{"compound": "orthorhombic Ba2Ge", "space_group": "#62", "method": "r²SCAN", "modulus of rigidity [GPa]": 12, "Young's modulus of elasticity [GPa]": 32}
{"compound": "cubic Zn3Hf", "space_group": "#221", "method": "r²SCAN", "D_calc [g cm⁻³]": 9.74, "E_hull (compound itself excluded from the hull) [meV per atom]": 26, "cohesive energy of the solid [eV/atom]": 2.91, "DOS at EF [per eV per atom]": 0.57}
{"compound": "monoclinic vanadium(V) oxide (V2O5)", "space_group": "#12", "system": "Cr_V", "method": "r2SCAN+rVV10, against HSE06's band edges", "EC − ED [eV]": 1.74, "EA − EV [eV]": 3.00, "depth ΔE of the deepest defect level from the closer of Ec and Ev [eV]": 1.40, "defect-related photoluminescence (PL) peak energy [eV]": 1.09, "defect capture barrier Eb (classical) [eV]": 0.45}
{"compound": "CaLaFeVO6", "space_group": "Pc", "method": "r²SCAN", "remark": "the magnetic order is undecided", "magnetic moment per atom [μB per atom]": 0.40}
{"compound": "1T-tantalum diselenide", "method": "r2SCAN+D4", "modulus of rigidity [GPa]": 27, "Young's modulus of elasticity [GPa]": 66}
{"compound": "rhombohedral Al2MgSe2S2", "space_group": "#166", "method": "r²SCAN", "modulus of rigidity [GPa]": 19, "Young's modulus of elasticity [GPa]": 47}
{"compound": "monoclinic V47HfN24", "space_group": "#8", "system": "(11-1)-oriented surface", "method": "r²SCAN", "surface formation energy [J/m2]": 2.78}
{"compound": "tetragonal NaCsTe", "space_group": "#129", "system": "(001)-oriented surface", "method": "DD-RSH-CAM, as a correction to r2SCAN+rVV10", "IP (DD-RSH-CAM) [eV]": 3.69, "EA (DD-RSH-CAM) [eV]": -0.30}
{"compound": "Hf5ZrN5", "space_group": "C2/m", "system": "dilute Pd solute", "method": "r²SCAN", "ΔH_sol(Pd on Hf site) [eV]": 1.79, "solution energy of Pd on the Hf site at saturation [eV]": 2.96, "misfit volume of substitutional palladium on the hafnium sublattice [Å^3]": 2.9}
{"compound": "orthorhombic ordered Sn0.875Ge0.125O2", "space_group": "#71", "system": "no spin", "method": "r2SCANh", "theoretical band gap [eV]": 2.78}
{"compound": "Ag3SiS4", "space_group": "I-42m", "method": "r2SCAN+rVV10", "compression modulus [GPa]": 68}
{"compound": "orthorhombic Pt2Rb2Ge", "space_group": "#66", "system": "no spin", "method": "optB86b-vdW", "enthalpy of formation [eV/atom]": -0.28}